When Ge1 Mg1 O3 (space group No. 148) (same cell size and shape as MgSiO3) is calculated with DFT-PBE, the mean NN distance is 1.856 Å and the mean Ge-site bond distance (CN = 6) is 1.882 Å.